{"compound": "Rb2AgTlI4", "space_group": "P2/m, No. 10", "method": "r²SCAN+rVV10+SOC", "m_e* [m0]": 0.38}
{"compound": "LiCd2InSe2S2", "space_group": "Fmm2, No. 42", "method": "rMS-RPBEl", "m_e* [m0]": 0.20}
{"compound": "Ga2BNP2", "space_group": "Cm, No. 8", "method": "optPBE-vdW", "m_e* [m0]": 0.36}
{"compound": "LiNbO3-type MgTiO3", "method": "rSCAN", "remark": "doubtful", "m_e* [m0]": 1.85}